{"formula": "InAl2As3", "sg": "Pmn21", "xc": "LDA", "calculated direct band gap [eV]": 0.696}
{"formula": "Ge3SiC(0 1 0) surface", "sg": "Cm", "case": "7.3 Å film", "xc": "HSE06", "calculated direct band gap [eV]": 0.860}
{"formula": "NaO", "sg": "Immm", "case": "(010) surface, 14.5 Å film", "xc": "PBEsol", "calculated direct band gap [eV]": 1.513}
{"formula": "RbCaSb", "case": "film, in (100) orientation,, about 11 Å thick, with Sr for the outermost Ca", "xc": "HSEsol", "calculated direct band gap [eV]": 1.523}
{"formula": "ZnSnBi2(1 1 0) surface", "sg": "I-42d", "case": "9.1 Å film", "xc": "HSE06", "calculated direct band gap [eV]": 0.645}
{"formula": "LaHBr2", "sg": "P63/mmc", "case": "nanosheet, 3 layers", "xc": "HSEsol", "calculated direct band gap [eV]": 4.958}
{"formula": "CuZnGaSe3(0 1 0) surface", "sg": "Cm", "case": "4.0 Å film", "xc": "HSE06", "calculated direct band gap [eV]": 2.647}
{"formula": "pyrite lithium superoxide(0 0 1) surface", "case": "9.6 Å film", "xc": "PBEsol", "remark": "doubtful: the gap is so narrow that the bands may be crossed or inverted", "calculated direct band gap [eV]": 0.119}
{"formula": "ordered Mg0.5Zn0.5S0.5Se0.5(10-10) surface", "sg": "P63mc", "case": "6.9 Å film", "xc": "HSE06", "calculated direct band gap [eV]": 3.343}
{"formula": "LiC2HO2", "sg": "P-1", "case": "(010) surface, 9.4 Å film", "xc": "vdW-DF-C09", "calculated direct band gap [eV]": 2.986}
{"formula": "NaRhS2(11-20) surface", "sg": "P-3m1", "case": "9.0 Å film", "xc": "GW (G0W0 from r²SCAN)", "calculated direct band gap [eV]": 1.318}
{"formula": "ScCuOS", "sg": "P4/nmm", "xc": "HISS", "calculated direct band gap [eV]": 3.371, "directionally averaged hole effective mass (harmonic mean) [m₀]": 0.742}
{"formula": "Cd3Hg2Se5", "sg": "R3m", "case": "(11-20) surface, 6.5 Å film", "xc": "HSEsol", "calculated direct band gap [eV]": 1.827}
{"formula": "Zn3S2Se", "sg": "P31m", "case": "(10-10) surface, 11.5 Å film", "xc": "HSE06", "calculated direct band gap [eV]": 3.350}
{"formula": "AgBi2Se3Cl(0 1 0) surface", "sg": "P21/m", "case": "10.2 Å film", "xc": "HISS", "calculated direct band gap [eV]": 1.994}
{"formula": "RbSbTe2", "sg": "R3m", "xc": "r2SCAN", "calculated direct band gap [eV]": 1.440}
{"formula": "BaTeI(0 1 0) surface", "sg": "Immm", "case": "6.5 Å film", "xc": "HSE06", "calculated direct band gap [eV]": 2.795}
{"formula": "Bi2SO6(0 0 1) surface", "sg": "C2/c", "case": "11.7 Å film", "xc": "r2SCAN", "calculated direct band gap [eV]": 3.778}
{"formula": "SrAuAs(1 1 0) surface", "sg": "I41md", "case": "6.2 Å film", "xc": "HSE06", "calculated direct band gap [eV]": 0.965}
{"formula": "CoI3", "sg": "R-3", "case": "sheet, 1 layer", "xc": "r2SCAN", "calculated direct band gap [eV]": 1.156}
{"formula": "USb2O6", "sg": "C2/m", "case": "nanosheet, 2 layers", "xc": "PBEsol+D3(BJ)-ATM+SOC", "calculated direct band gap [eV]": 1.515}
{"formula": "Rb4KI5", "sg": "I4/mmm", "xc": "HSEsol", "calculated direct band gap [eV]": 4.651}
{"formula": "Ga4Se3S", "sg": "Cm", "case": "sheet, 2 layers", "xc": "HSE06@PBE", "calculated direct band gap [eV]": 2.512}
{"formula": "copper sesquioxide (Cu2O3)", "sg": "Fdd2", "xc": "HSE06", "calculated direct band gap [eV]": 1.556}
{"formula": "BaCu2HfSe4", "sg": "I222", "xc": "HISS", "calculated direct band gap [eV]": 2.697, "directionally averaged hole effective mass (harmonic mean) [m₀]": 0.520}
{"formula": "Tl5BiTe4", "sg": "C2/m", "xc": "HSE06", "calculated direct band gap [eV]": 0.845}
{"formula": "CsLaTe2(11-20) surface", "sg": "R3m", "case": "4.7 Å film", "xc": "r2SCAN", "calculated direct band gap [eV]": 2.708}
{"formula": "Pb4SnSe2Te3", "sg": "Cm", "case": "(010) surface, 6.7 Å film", "xc": "r²SCAN+rVV10", "calculated direct band gap [eV]": 0.919}
{"formula": "In4AlP2As3", "sg": "Cm", "case": "(010) surface, 4.2 Å film", "xc": "HSE06", "calculated direct band gap [eV]": 2.402}
{"formula": "Pb3Sn2SSe4(1 0 0) surface", "sg": "I4/mmm", "case": "4.2 Å film", "xc": "PBEsol", "calculated direct band gap [eV]": 1.429}
{"formula": "CaAuBiSe3(0 0 1) surface", "sg": "P21/m", "case": "9.5 Å film", "xc": "HSE06", "calculated direct band gap [eV]": 1.321}
{"formula": "PtSnS", "sg": "Pca21", "xc": "HSE12", "calculated direct band gap [eV]": 1.429}